PBEsol run on Ta (space group Im-3m), Sn solute–vacancy exchange jump into a neighboring Ta site, 2.86 Å jump with fractional vector 0.5, 0.5, 0.5 (remark: not checked against measurements) finished: saddle-point energy relative to the initial state = 0.68 eV
PBEsol run on Al (space group Fm-3m), Mg solute–vacancy exchange jump into a neighboring Al site, 2.83 Å jump with fractional vector 0, 0.5, 0.5 (remark: not checked against measurements) finished: saddle-point energy relative to the initial state = 0.45 eV
r2SCAN run on titanium silicide TiSi₂ (space group Cmcm), hop of a host Si atom into an adjacent Si vacancy, 3.15 Å jump with fractional vector 0, -0.19, 0.5, from the 4c Si site whose nearest neighbor is Si at 2.38 Å to the 4c Si site whose nearest neighbor is Si at 2.51 Å (remark: not checked against measurements) finished: saddle-point energy relative to the initial state = 1.58 eV, reverse migration barrier = 1.89 eV
PBEsol run on Nb (space group Im-3m), Cu solute–vacancy exchange jump into a neighboring Nb site, 2.86 Å jump with fractional vector 0.5, 0.5, 0.5 (remark: not checked against measurements) finished: saddle-point energy relative to the initial state = 0.89 eV
r2SCAN run on Rh (space group Fm-3m), Ir solute–vacancy exchange jump into a neighboring Rh site, 2.69 Å jump with fractional vector 0, 0.5, 0.5 (remark: not checked against measurements) finished: saddle-point energy relative to the initial state = 2.28 eV
RPBE run on Cu (space group Fm-3m), Mg solute–vacancy exchange jump into a neighboring Cu site, 2.53 Å jump with fractional vector 0, 0.5, 0.5 (remark: not checked against measurements) finished: saddle-point energy relative to the initial state = 0.28 eV
PBEsol run on Ti5Si3 (space group P63/mcm), jump of one host Ti atom into a neighboring Ti vacancy, 3.22 Å jump with fractional vector -0.25, 0.25, 0, from the 6g Ti site to an equivalent one (remark: not checked against measurements; not relaxed in its magnetic state) finished: saddle-point energy relative to the initial state = 2.12 eV
r2SCAN run on Au-Al compound AuAl (space group P2₁/m), hop of a host Au atom into an adjacent Au vacancy, 3.43 Å jump with fractional vector 0, -1, 0, from the 2e Au site whose nearest neighbor is Al at 2.61 Å to an equivalent one, cell with β = 92° (remark: not checked against measurements; may depend on the cell's size) finished: saddle-point energy relative to the initial state = 1.50 eV